Simulation summary

- V2NiAl2B2 (Cmmm): SevenNet-l3i5 (machine-learned potential) K0 172 GPa
- 3R-Lu2CCl2, at 1 GPa: r2SCAN+D3(BJ) calculated energy band gap 1.18 eV
- trigonal Ba1 H6 Mg1 Sr1 (P3m1, no. 156): RPA@r2SCAN ΔEf -0.53 eV per atom
- rhombohedral ordered Cd0.25Hg0.75S0.5Te0.5 (R3m, no. 160): r2SCAN length of lattice vector a 4.422 Å, c lattice constant 43.41 Å, theoretical density 7.004 g cm⁻³, avg. NN distance rNN 2.659 Å, minimum distance from Hg to its nearest neighbors 2.548 Å, largest Hg–ligand distance in the first coordination shell 2.844 Å
- Os2Rh5Cu (I4/mmm): PBEsol+DMFT maximum dynamically screened moment of a d shell in the paramagnetic state 0.100 μ_B, largest instantaneous d-shell magnetic moment 1.296 μ_B, quasiparticle mass renormalisation 1.091
- C7H10NO5P (P-1): optB86b-vdW me* 2.94 m₀
- monoclinic C18H10Cl2N2O4 (P2_1/c, no. 14): BEEF-vdW (remark: doubtful: a label or description may not fit the structure that was computed) calculated energy band gap 0.00 eV
- cubic Ca1 Fe1 H6 Sr1 (F-43m, no. 216): MGGAC me* 1.25 m₀
- orthorhombic Ag3 Co3 Mo2 (Amm2, no. 38): PBEsol magnetization M 0.02 μ_B/atom
- rhombohedral Ag1 C2 K1 N2 (R-3m, no. 166), -2% uniaxial strain along [1-100]: PBEsol strain energy 0.257 meV per atom, applied uniaxial stress (σ > 0 for tension) -0.123 GPa
- Co3Ru2Cu2 (C2/m): MACE-MPA-0 (machine-learned potential) ΔEf 0.20 eV per atom
- tetragonal ordered K0.25Rb0.75LiTe (I4mm, no. 107), -1% biaxial strain in the (001) plane: r2SCAN (remark: doubtful) hole effective mass (harmonic mean over directions) 0.832 m₀
- trigonal Mg1 Se3 Sn1 Zn1 (P3m1, no. 156): PBEsol calculated energy band gap 0.00 eV
- orthorhombic In3 Te1 (Imm2, no. 44): HSE06 cell volume per atom 29.5 Å^3/atom
- trigonal Bi1 O6 P1 Pb1 (P312, no. 149): revTPSS (remark: doubtful: it includes the strain energy of another functional's geometry) ΔEf -1.29 eV per atom
- Ba2SrRuS6 (I4/m), at 1.5 GPa: PBEsol (V − V0)/V0 -2.357 %
- trigonal As1 In6 P4 Sb1 (P3m1, no. 156), -2% biaxial strain in the (0001) plane: PBEsol cell volume per atom 26.6 Å^3/atom
- trigonal Cl6 Cs1 Ta1 Tl1 (P3m1, no. 156), -1.5% biaxial strain in the (0001) plane: PBEsol density of states within about 0.2 eV of the Fermi energy 0.957 states/eV per atom, strain energy 1.709 meV per atom, mean in-plane stress (negative in compression) -0.672 GPa
- tetragonal Al4 Ba1 (I4/mmm, no. 139): SCAN density of states within about 0.2 eV of the Fermi energy 0.254 states/eV per atom
- trigonal ordered Mg0.25Zn0.75Se0.25Te0.75 (P3m1, no. 156): PET-MAD-S 1.6 (machine-learned potential) (remark: without LO-TO splitting) ω_max(Γ) 301 1/cm
- tetragonal Fe1 Pt3 Si4 Y2 (P-4m2, no. 115): SevenNet-l3i5 (machine-learned potential) ΔEf -1.01 eV per atom
- C2Br3N (P21/c), at 1.5 GPa: r2SCAN+D3(BJ) me* 2.07 m₀
- orthorhombic Ba2 O5 Pd3 (Cmmm, no. 65): vdW-DF3-opt2 density of states within about 0.2 eV of the Fermi energy 0.649 states/eV per atom
- monoclinic Al4 Co2 Ni3 Pt3 (Pm, no. 6): PBEsol density of states within about 0.4 eV of the Fermi energy 0.796 states/eV per atom, spin polarization near the Fermi level -22.83 %, largest on-site spin moment 0.974 μ_B